Computed values

Crystal  Symmetry  Case  Method  Remark  Result
otherwise H-covered Si(001)-2×1  -  band of the bend of GeH bonded to Ge and two Si (2 modes per cell) at the reacting site after the step NH3(g) → NH2* + H* (at the two atoms of one dimer (bare Ge and bare Ge)), 2.4 nm² cell  DFT-PBEsol  the product may have lower forms  ω_harm (intensity-weighted mean) 534 1/cm
BaRhIn2  Cmcm  r2SCAN structure, axes a < c < b  HSE06 + Boltzmann transport with a constant relaxation time  the same calculation in r2SCAN missed its lab check on Hall coefficients for a constant mean free path  low-field Hall coefficient R0 for H ∥ a at T = 295 K -1.56 ×10⁻¹⁰ m³/C; ordinary RH (B ∥ b, B → 0, 295 K) 4.82 ×10⁻¹⁰ m³/C; normal Hall coefficient at 295 K in a weak magnetic field parallel to c (negative for n-type conduction) 2.26 ×10⁻¹⁰ m³/C; ordinary RH at 295 K (low-field limit, directional average, negative if electron-like) 1.84 ×10⁻¹⁰ m³/C
Σ7 (111) twist grain boundary in fcc Al  -  -  DFT-r2SCAN  -  nearest-neighbor Al-Al distance (shortest) 2.65 Å
SiN_ads → N_ads + Si_ads on tetragonal-phase MoSi2(112), Si-terminated  -  -  rev-vdW-DF2  the saddle has no imaginary mode on a rigid slab  length of the breaking N-Si bond in the transition state 2.53 Å; net Bader charge of the adsorbate at the transition state -1.74 e; ZPVE correction to the forward barrier height -0.02 eV
gas-phase dissociative electron attachment e⁻ + AlH3(py) → AlH2(py)⁻ + H  -  py: pyridine  ωB97M-V//ωB97X-D3(BJ)  not checked against measurements; a ground state's spin is unsure; spin-contaminated  0 K thermochemical threshold energy 2.89 eV
ZrO2 with the monoclinic P21/c structure, Ba acceptors on 6.25% of the cation sublattice, O-site vacancies (3.12%) providing charge compensation  -  zero pressure, one Zr30Ba2O62 SQS  DFT-r2SCAN  not checked against measurements  shortest edge length of the pseudo-cubic unit cell 5.138 Å; intermediate pseudocubic lattice parameter 5.294 Å; long-axis lattice parameter of the pseudocubic cell 5.334 Å
ZrSiO4  I41/amd  Hf on Zr's site  DD-RSH-CAM  this charge state isn't settled  dNN(Hf–O) at q = +2 2.02 Å; off-centre displacement of the Hf atom at charge +2 0.24 Å; dNN(Hf–O) at q = +1 2.09 Å; off-centre displacement of the Hf atom at charge +1 0.10 Å; dNN(Hf–O) at q = 0 2.14 Å; off-centre displacement of the Hf atom at charge 0 0.00 Å
clean W(110)  -  one impact of a neutral 5 eV H atom, θi = 0° from the normal, aim point 0.1 Å off the topmost W, impact parameter b = 0.10 Å (top W) and 1.48 Å (W, 2.1 Å deep), T_slab = 0 K, depth = 0 at the topmost host atom, positive downward  r²SCAN molecular dynamics  one trajectory, not a mean; leaves out the loss to the electrons, which may be larger  change in potential energy ΔU at t = 0.3 fs -0.41 eV; change in potential energy ΔU at t = 2.2 fs -1.64 eV; change in potential energy ΔU at t = 3.9 fs -2.11 eV; change in potential energy ΔU at t = 5.9 fs 5.02 eV; change in potential energy ΔU at t = 6.8 fs 1.29 eV; change in potential energy ΔU at t = 8.7 fs -2.23 eV
wurtzite ZnO  P63mc  Bi on Zn's site, charge +1, atom: Zn with 4 O at 1.94 to 2.00 Å, 3.3 Å from the defect  DFT-r2SCAN  -  net Bader charge on Zn in the ground state 1.27 e; Δq_Bader(Zn) relative to the pristine bulk 0.00 e
CrB-type NbB  Cmcm  -  RPBE  not checked against measurements  electron-phonon coupling parameter 0.240; transport electron-phonon coupling constant λtr along a 0.234; electron–phonon transport coupling parameter λtr for current along b 0.242; transport EPC constant λtr (c axis) 0.235; ω_log 33.8 meV
O(2×1)/Mo(110) with threefold-hollow adsorption at θ_O = 0.5  -  C atom (in C2H5; bonded to 2 H and C, and to 2 Mo of the surface) of reacted GaEt3 (split into C4H10Ga (on O) and C2H5 (on Mo)), adsorbed at an areal density of 0.89/nm²  PBEsol ΔSCF on r²SCAN+rVV10 geometries  its lab check passed, but had no case like this; other products may be lower  C 1s core-level binding energy (CLBE, Fermi-level reference, aligned to one measured peak) 283.75 eV
HCl-mediated Si–N bond cleavage in the SiF3-N(SiH3)2 cluster model of SiN_x in water  -  3 more waters included explicitly, 1 mol dm⁻³ etchant with its components already associated, proceeds associatively  PBE0-D3(BJ)/SMD//B3LYP-D4  this method missed its lab check; the change with temperature is unreliable; ωB97M-V's Si-N barriers are far below those from measured etch rates  log10 of the Eyring rate constant per bond (s⁻¹) at 80 °C and 1 M preassociated etchant 2.7
bare Rh(111)  -  adsorbed product of the step InMe3 → InMe2* + Me*, coverage 1.01 per nm²  r²SCAN on r²SCAN+rVV10 geometries  the product may have lower forms  work function Φ of the adsorbate/substrate system 4.60 eV
Si-substituted wurtzite AlN (cation-site fraction 6.25%) with compensating cation vacancies (cation-site fraction 2.08%)  -  (0001) film, -3% biaxial strain, one Al44Si3N48 SQS  HSE06 on r²SCAN+rVV10 geometries  this method missed its lab check  calculated energy band gap (counting any defect levels) 4.2 eV
4H-SiC  -  Cl_C-H_i pair, 4H polytype, charge -1, spin 1/2, on the hexagonal site of C, about C1 symmetry, nucleus: Si with 4 C at 1.88 to 1.89 Å, 2.65 Å from the atom with the most spin  r²SCAN on HSE06 geometries  -  spin density integrated over the atom's Voronoi cell 0.054 electrons
clean Co(0001)  -  etch step HCl(g) → Cl (on 3 Co) + H (on 3 Co) (HCl breaking its H-Cl bond), periodic surface cell, 0.84 nm² in area  r²SCAN+rVV10  not checked against measurements; no saddle was found; the barrier from the intact adsorbed state is unknown  ETS − EIS 0.00 eV
interstitial hydrogen in amorphous gallium zinc oxide (Ga:Zn = 1:2)  -  156-atom cell, configuration 1  HISS  a learned potential made the glass; the activation energy is too high, to judge by measurements  Em (long-range, from the deepest site), q = +1 1.35 eV
amorphous In-Zn oxide (In:Zn = 5:1)  -  In atom (bonded to 5 O at 2.09 to 2.26 Å), defect-free, quenched sample 2  LAK on r²SCAN geometries  such values missed their lab check, which had only other elements; a learned potential made the glass  ¹¹⁵In NQCC (C_Q) 200 MHz
reaction WCl3(OH)(g) → WCl3(g) + OH(g)  -  -  CCSD(T)//ωB97X-D3(BJ)  not checked against measurements  bond strength (BDE, 0 K) 4.12 eV
gaseous Ir(Me-amd)(CO)2⁺  -  doublet, cation of: dicarbonyl(N,N'-dimethylacetamidinato)iridium  ωB97X-D3(BJ)  -  θ_N-Ir-N 64 deg
diamond-cubic Ge  Fd-3m  N_Ge, lowest-energy configuration for each charge state  DD-r²SCAN  -  Ω_rel for q = -1 with EF at the valence-band maximum -18.8 Å^3; relaxation volume of the defect with charge -1, electron chemical potential at the CBM -26.6 Å^3; strain derivative of the defect formation energy, dE_f/dε, for biaxial tension in the (001) plane, q = -1, EF at the VBM 113 meV/%; strain derivative of the defect formation energy for uniaxial stress along [110] (tensile strain positive), charge state -1, EF at the VBM, minimum over defect orientations -11 meV/%; max. dE_f/dε over orientations (uniaxial stress ∥ [110], tensile ε > 0, q = -1, EF = E_VBM) 121 meV/%
aqueous Si-O scission with HF2⁻ as the etching species (SiF3-OSi(OH)2F cluster for SiO2)  -  3 additional explicit H₂O, etchant at 1 mol L⁻¹, associative reaction path  ωB97M-V/C-PCM//B3LYP-D4  this method missed its lab check  effective activation Gibbs energy at 25 °C (maximum rise above the lowest preceding minimum, reactants included) 24.8 kJ mol⁻¹; lg(k/s⁻¹) per bond from Eyring theory at 25 °C and c(etchant) = 1 mol/L 8.4
a-In–Ga–Zn–O with cation ratio In:Ga:Zn = 1:2:1  -  Ga atom (bonded to 5 O; 2.71 Å from the defect) at an O vacancy holding one H (charge +1; as H on metal; the missing O was bonded to 1 Ga and 3 Zn; nearest metals Zn at 1.7 Å, Zn at 1.9 Å, Zn at 2.1 Å, Ga at 2.7 Å and In at 3.5 Å)  DFT-r2SCAN  such values missed their lab check; a learned potential made the glass; the sign means little, as η is near 1  nuclear quadrupole coupling constant C_Q of ⁷¹Ga -24.6 MHz; electric field gradient asymmetry parameter 0.97
Ru  P63/mmc  W diffusion via vacancies, Ru-site substitutional–vacancy pair, vacancy also on the Ru site  PBEsol on r²SCAN geometries  the same calculation in r2SCAN missed its lab check on differences between solutes  activation energy of diffusion with equilibrium vacancies 5.45 eV; Q at fixed vacancy concentration 2.41 eV